formula; space group; system; theory; calculated band gap [eV]
MgAg2SnTe4; I-4; -; HISS; 1.37
Ca2IrGaN; No. 123; -; HSE12+SOC; 0.00
Cd4SnSe5; No. 139; uniaxially strained by +2% along [110], zero transverse strain; HSE06 hybrid DFT; 0.00
Ir2Cu2Rh; No. 12; -; HSE06 hybrid DFT; 0.00
scheelite SrWO4; I41/a; -1.5% uniaxial strain along [110]; r2SCAN meta-GGA; 4.95
HfNb2Ti3N6; No. 149; constrained to the HfNb2Mo3N6 lattice; PBEsol+SOC; 0.00
CaLaCuGa; No. 216; -; mBEEF; 0.00
Hg2GeSiAs4; No. 82; -; PBEsol+D3; 0.00
La3ZrO; No. 221; -; HISS; 0.00
Mo2O3; No. 167; uniaxially strained by +1.5% along [11-20], zero transverse strain; HSE12s; 0.00
Na2GeClBr3; Immm; -; SCAN; 1.26
Pb3SnS4; Amm2; +1.6% biaxial strain in the (001) plane, other dimensions held; rVV10; 0.95